According to transition-state theory on HSE06-D3(BJ)//r2SCAN+rVV10, RuO4 adsorbed on a full inhibitor layer of CF3COOH (bound by CF3COOH + OH* → C2O2F3* + H2O; 3.4 per nm²), less one molecule per cell, on amorphous SiO2 surface bearing 4.1 OH groups per nm² (1.45 nm² of surface per supercell) (remark: not checked against measurements; one patch of a glass that a learned potential made; the slab has a lower form; with estimated vibrations) has an activation energy of non-dissociative desorption at 250 °C (Arrhenius) of 0.39 eV, a decadic logarithm of the molecular desorption rate constant in s⁻¹ at 150 °C of 10.7, a decadic logarithm of the molecular desorption rate constant in s⁻¹ at 250 °C of 11.6 and a decadic logarithm of the molecular desorption rate constant in s⁻¹ at 350 °C of 12.2.

According to transition-state theory on r2SCAN+rVV10, MoCl5 adsorbed on a full inhibitor layer of acetic acid (bound by AcOH + OH* → C2H3O2* + H2O; 6.7 per nm²), less one molecule per cell, on amorphous HfO2 with 6.7 OH per nm² (1.19 nm² cell) (remark: not checked against measurements; one patch of a glass that a learned potential made; with estimated vibrations) has an activation energy of non-dissociative desorption at 400 °C (Arrhenius) of 1.42 eV, a log10 of the attempt frequency for molecular desorption in s⁻¹ at 400 °C of 19.1, a decadic logarithm of the molecular desorption rate constant in s⁻¹ at 250 °C of 5.3, a decadic logarithm of the molecular desorption rate constant in s⁻¹ at 400 °C of 8.4 and a decadic logarithm of the molecular desorption rate constant in s⁻¹ at 550 °C of 10.3.

At the transition-state theory on optB88-vdW//r2SCAN+rVV10 level, MoO2Cl2 adsorbed on a full inhibitor layer of acetylacetone (enol) (bound by Hacac → C5H7O2* + H*; 2.6 per nm²) on bare C54-TiSi2(001) (1.57 nm² cell) (remark: not checked against measurements; the adsorbed precursor is ionized, so this holds only at about one per cell; the slab has a lower form; with estimated vibrations) shows an activation energy of non-dissociative desorption at 400 °C (Arrhenius) of 0.95 eV, a decadic logarithm of the molecular desorption rate constant in s⁻¹ at 250 °C of 7.2, a decadic logarithm of the molecular desorption rate constant in s⁻¹ at 400 °C of 9.3 and a decadic logarithm of the molecular desorption rate constant in s⁻¹ at 550 °C of 10.6.

At the transition-state theory on r2SCAN+rVV10 level, MoO2Cl2 adsorbed on a full inhibitor layer of butylphosphonic acid (bound by BuPO3H2 → PC4H10O3* + ½ H2; 5.7 per nm²), less one molecule per cell, on clean Ru(0001) surface (1.57 nm² of surface per supercell) (remark: not checked against measurements; the reference layer relaxed to a lower form; with estimated vibrations) shows an activation energy of non-dissociative desorption at 400 °C (Arrhenius) of 2.56 eV, a log10 of the attempt frequency for molecular desorption in s⁻¹ at 400 °C of 17.4, a decadic logarithm of the molecular desorption rate constant in s⁻¹ at 250 °C of -7.3, a decadic logarithm of the molecular desorption rate constant in s⁻¹ at 400 °C of -1.8 and a decadic logarithm of the molecular desorption rate constant in s⁻¹ at 550 °C of 1.7.

At the transition-state theory on optB88-vdW//r2SCAN+rVV10 level, (cyclopentadienyl)tris(dimethylamido)hafnium adsorbed on a full inhibitor layer of benzotriazole (bound by benzotriazole + NH2* → C6H4N3* + NH3; 3.4 per nm²) on a-Si3N4 with 4.3 NH2/nm² and 4.3 NH/nm² (1.16 nm² of surface per supercell) (remark: not checked against measurements; one patch of a glass that a learned potential made; the slab has a lower form; with estimated vibrations) shows an activation energy of non-dissociative desorption at 250 °C (Arrhenius) of 0.89 eV, a decadic logarithm of the molecular desorption rate constant in s⁻¹ at 150 °C of 8.4, a decadic logarithm of the molecular desorption rate constant in s⁻¹ at 250 °C of 10.5 and a decadic logarithm of the molecular desorption rate constant in s⁻¹ at 350 °C of 11.9.

At the transition-state theory on optB88-vdW//r2SCAN+rVV10 level, Mo(CO)6 adsorbed on a full inhibitor layer of 1,2,4-triazole (bound by triazole → C2H3N3*; 2.7 per nm²), less one molecule per cell, on clean W(110) surface (1.48 nm² of surface per supercell) (remark: not checked against measurements; with estimated vibrations) shows an activation energy of non-dissociative desorption at 250 °C (Arrhenius) of 4.34 eV, a decadic logarithm of the molecular desorption rate constant in s⁻¹ at 150 °C of -32.2, a decadic logarithm of the molecular desorption rate constant in s⁻¹ at 250 °C of -22.3 and a decadic logarithm of the molecular desorption rate constant in s⁻¹ at 350 °C of -15.6.

At the transition-state theory on rev-vdW-DF2//r2SCAN+rVV10 level, methanethiol adsorbed on clean Mo(110) surface (1.12 nm² of surface per supercell) (remark: this method missed its lab check on desorption) shows an activation energy of non-dissociative desorption at 250 °C (Arrhenius) of 1.53 eV, a decadic logarithm of the molecular desorption rate constant in s⁻¹ at 150 °C of -1.1, a decadic logarithm of the molecular desorption rate constant in s⁻¹ at 250 °C of 2.4, a decadic logarithm of the molecular desorption rate constant in s⁻¹ at 350 °C of 4.8 and a decadic logarithm of the molecular desorption rate constant in s⁻¹ at 450 °C of 6.4.

According to transition-state theory on rev-vdW-DF2//r2SCAN+rVV10, tris(acetylacetonato)ruthenium adsorbed on amorphous WO3 with an OH density of 4.1 nm⁻², as a model of native W oxide (1.46 nm² of surface per supercell) (remark: not checked against measurements; one patch of a glass that a learned potential made) has an activation energy of non-dissociative desorption at 250 °C (Arrhenius) of 1.23 eV, a decadic logarithm of the molecular desorption rate constant in s⁻¹ at 150 °C of 5.2, a decadic logarithm of the molecular desorption rate constant in s⁻¹ at 250 °C of 8.0, a decadic logarithm of the molecular desorption rate constant in s⁻¹ at 350 °C of 9.9 and a decadic logarithm of the molecular desorption rate constant in s⁻¹ at 450 °C of 11.3.

At the transition-state theory on ωB97M-V//r2SCAN+rVV10 level, tris(dimethylamino)(methyl)silane adsorbed on amorphous Al2O3 surface bearing 7.2 OH groups per nm² (1.11 nm² of surface per supercell) (remark: not checked against measurements; one patch of a glass that a learned potential made; the slab has a lower form) shows an activation energy of non-dissociative desorption at 250 °C (Arrhenius) of 1.15 eV, a decadic logarithm of the molecular desorption rate constant in s⁻¹ at 150 °C of 7.8, a decadic logarithm of the molecular desorption rate constant in s⁻¹ at 250 °C of 10.4 and a decadic logarithm of the molecular desorption rate constant in s⁻¹ at 350 °C of 12.2.

According to transition-state theory on r2SCAN+rVV10, GeCl4 adsorbed on bare Si0.5Ge0.5(100) in the p(2×2) buckled-dimer reconstruction (1.22 nm² of surface per supercell) (remark: not checked against measurements; one random arrangement of the alloy) has an activation energy of non-dissociative desorption at 250 °C (Arrhenius) of 0.36 eV, a log10 of the attempt frequency for molecular desorption in s⁻¹ at 250 °C of 15.7, a decadic logarithm of the molecular desorption rate constant in s⁻¹ at 150 °C of 11.4, a decadic logarithm of the molecular desorption rate constant in s⁻¹ at 250 °C of 12.2, a decadic logarithm of the molecular desorption rate constant in s⁻¹ at 350 °C of 12.8 and a decadic logarithm of the molecular desorption rate constant in s⁻¹ at 450 °C of 13.1.

According to transition-state theory on rev-vdW-DF2//r2SCAN+rVV10, bis(dimethylamino)dimethylsilane adsorbed on a-MoO3 with 4.1 OH/nm² (Mo native oxide model) (1.46 nm² of surface per supercell) (remark: not checked against measurements; an electron probably moves on adsorption; one patch of a glass that a learned potential made; the adsorbed molecule is an ion) has an activation energy of non-dissociative desorption at 250 °C (Arrhenius) of 0.85 eV, a decadic logarithm of the molecular desorption rate constant in s⁻¹ at 150 °C of 7.7, a decadic logarithm of the molecular desorption rate constant in s⁻¹ at 250 °C of 9.6, a decadic logarithm of the molecular desorption rate constant in s⁻¹ at 350 °C of 10.9 and a decadic logarithm of the molecular desorption rate constant in s⁻¹ at 450 °C of 11.8.

According to transition-state theory on r2SCAN+rVV10, HfCl4 adsorbed on a full inhibitor layer of aniline (bound by aniline → C6H6N* + H*; 2.7 per nm²) on bare NiSi(010), in the setting Pnma, whose b is the shortest axis (1.13 nm² cell) (remark: not checked against measurements; the slab has a lower form; with estimated vibrations) has an activation energy of non-dissociative desorption at 250 °C (Arrhenius) of 1.17 eV, a log10 of the attempt frequency for molecular desorption in s⁻¹ at 250 °C of 18.0, a decadic logarithm of the molecular desorption rate constant in s⁻¹ at 150 °C of 4.1, a decadic logarithm of the molecular desorption rate constant in s⁻¹ at 250 °C of 6.7 and a decadic logarithm of the molecular desorption rate constant in s⁻¹ at 350 °C of 8.5.